With DFT (r2SCAN), we obtain for VMoPd4 in Pmmm an enthalpy of formation of -0.20 eV atom⁻¹.
With r2SCAN shifted to the HSE06 gap with spin–orbit coupling, we obtain for PbInAlCl6 in P312 a RI (long-wavelength limit) of 1.94, a high-frequency dielectric constant of 3.75, a real part of the complex refractive index at 589 nm of 2.01, a birefringence in the long-wavelength limit of 0.075, a birefringence at a wavelength of 589 nm of 0.085 and an Abbe number of 17.
Calculations on PdH2I4 in P-1 with hybrid DFT (HSE06) yield a calculated direct gap Eg^dir of 2.04 eV, a calculated band-gap energy (incl. SOC) of 1.47 eV and a calculated direct band gap with SOC of 1.96 eV.
With r2SCAN shifted to the HSE06 gap, we obtain for SrP2O6 (strontium metaphosphate) in P2_1 a RI (long-wavelength limit) of 1.57, a high-frequency dielectric constant of 2.47, a real part of the complex refractive index at 589 nm of 1.58, a birefringence in the long-wavelength limit of 0.010, a birefringence at a wavelength of 589 nm of 0.010 and an Abbe number of 82. In experiments on SrP2O6 (amorphous), the refractive index is 1.5614 (at 546 nm).